Computed values

O-deficient site (V_O) with added N close to the a-Al$_{2}$O$_{3}$/a-InGaZnO$_{4}$ interface, z = 6.6 Å into amorphous InGaZnO$_{4}$, with z = 0 at interface 2 by r2SCAN (remark: one site in one model; a lower structure may be missing; the defect moves or rebonds away from this site; includes a wider rearrangement of the stack; an unsure charge correction; not checked against measurements) => binding energy (positive if bound) relative to a free N atom (Fermi level at the VBM of amorphous InGaZnO4) 6.08 eV, binding energy (positive if bound) relative to a free N atom (Fermi level at mid-gap of amorphous InGaZnO4) 3.82 eV